Simulation summary

* Ga1 O3 Sc1 (#161), +2% (0001) biaxial strain: DFT (PBE) strain normal to the (0001) plane -1.622 %
* Sb2 Sn2 Te5 (#160), +1% (0001) biaxial strain: r²SCAN+rVV10 strain normal to the (0001) plane -1.110 %
* CoZnO2 (P3m1), -0.75% biaxial strain in the (0001) plane: DFT (PBE) (remark: not the ground state) strain normal to the (0001) plane 0.716 %
* Mo1 S8 W3 (#160), -0.75% (0001) biaxial strain: PBE+D3(BJ) strain normal to the (0001) plane 0.386 %
* WC-type NbN (P-6m2), -1% biaxial strain in the (0001) plane: DFT (PBEsol) strain normal to the (0001) plane 0.379 %
* WN (tungsten mononitride) (#186), +1% (0001) biaxial strain: DFT (r2SCAN) strain normal to the (0001) plane -0.712 %
* Mo2 Se3 Te1 (#156), -1% (0001) biaxial strain: PBE+D3(BJ) strain normal to the (0001) plane 0.427 %
* Al1 Bi1 Fe2 O6 (#146), -1.6% (0001) biaxial strain: DFT (PBE) strain normal to the (0001) plane 1.728 %
* Mo1 N5 Ti3 Zr1 (#160), -0.8% (0001) biaxial strain: DFT (PBEsol) strain normal to the (0001) plane 0.689 %
* Mo1 Nb1 S2 Se2 (#187), -3% (0001) biaxial strain: rev-vdW-DF2 strain normal to the (0001) plane 1.340 %
* Mg2 O3 Zn1 (#164), +1% (0001) biaxial strain: DFT (PBEsol) strain normal to the (0001) plane -0.536 %
* N5 Sc3 Y2 (#166), +1% (0001) biaxial strain: DFT (LDA) strain normal to the (0001) plane -0.516 %